monoclinic HfSnS2Se2 in #10 / r2SCAN+D3(BJ) / lattice constant a 6.099 Å / lattice constant b 3.698 Å / lattice constant c 6.530 Å / density 5.863 g/cm³ / mean distance to the nearest neighbour 2.599 Å / β of the conventional cell 93.09 °
orthorhombic Mg-Hg compound Mg2Hg in #62, Al substituting for Hg, site fraction 1/8 / PBEsol / lattice constant a 6.068 Å / lattice constant b 4.640 Å / lattice constant c 8.817 Å / mean distance from the doped site to its 10 nearest neighbours 2.989 Å / change in volume per atom 0.041 %
PbFCl-type zirconium oxysulfide / r2SCAN / lattice constant a 3.601 Å / lattice constant c 6.376 Å / density 5.596 g/cm³ / mean distance to the nearest neighbour 2.381 Å / shortest distance between two atoms 2.191 Å; vs measured: ZrOS (cubic, P213): density = 4.87 g/cm³
indium nitride (InN), S substituting for N, 4.17% S doping / PBEsol / lattice constant a 3.562 Å / lattice constant c 5.767 Å / mean distance from the doped site to its 4 nearest neighbours 2.501 Å / change in volume per atom 2.377 %